Computed values

| crystal | symmetry | system | method | remark | ⁹¹Zr isotropic hyperfine coupling constant [MHz] |
|---|---|---|---|---|---|
| monoclinic ZrO2 | P21/c | interstitial C, charge +1, spin 1/2, about C1 symmetry, nucleus: Zr with 7 O at 2.07 to 2.37 Å and 1 C at 2.34 Å, 2.34 Å from the atom with the most spin | PBEsol on HSE06 geometries | this charge is never the stable one; the isotropic part is numerically unsure by about 3 MHz; the isotropic part lacks core polarization | 7.64 |
| ordered Hf0.5Zr0.5O2 | Pc | V_{O}, polar orthorhombic phase, Hf and Zr in alternate (001) planes, charge +1, spin 1/2, on the O site with 1 Hf and 2 Zr at a mean 2.11 Å, about C1 symmetry, nucleus: Zr with 6 O at 2.01 to 2.25 Å, 3.94 Å from the atom with the most spin | r2SCAN on HSE06 geometries | the isotropic part is numerically unsure by about 3 MHz; the isotropic part lacks core polarization; in a test radical the isotropic part was over 25% off the all-electron value | -27.8 |